{"compound": "Ba4PTe2Br", "space_group": "I4/mmm, No. 139", "method": "PET-OMAD-S+D3(BJ) (machine-learned potential)", "elastic stiffness coefficient c44 [GPa]": 10.09, "νH": 0.270, "speed of sound (longitudinal, polycrystalline) [km/s]": 3.357, "polycrystalline shear wave velocity [km/s]": 1.886, "θD from the mean sound velocity [K]": 186.4}
{"compound": "InAlO3", "space_group": "R3c", "system": "on the lattice of BiAlO3", "method": "r2SCAN", "elastic stiffness coefficient c44 [GPa]": 67.94, "νH": 0.235, "speed of sound (longitudinal, polycrystalline) [km/s]": 6.436, "polycrystalline shear wave velocity [km/s]": 3.788, "θD from the mean sound velocity [K]": 560.4}
{"compound": "Ba2ZrNbO6", "space_group": "P4/mmm", "method": "SevenNet-l3i5 (machine-learned potential)", "elastic stiffness coefficient c44 [GPa]": 62.42, "νH": 0.292, "speed of sound (longitudinal, polycrystalline) [km/s]": 6.373, "polycrystalline shear wave velocity [km/s]": 3.456, "θD from the mean sound velocity [K]": 467.1}
{"compound": "CsBrF2", "space_group": "R-3m", "method": "SevenNet-l3i5 (machine-learned potential)", "remark": "doubtful: it relaxed to a cell whose proportions differ from the given one's by over 8%", "elastic stiffness coefficient c44 [GPa]": 0.81, "νH": 0.393, "speed of sound (longitudinal, polycrystalline) [km/s]": 1.729, "polycrystalline shear wave velocity [km/s]": 0.726, "θD from the mean sound velocity [K]": 77.17}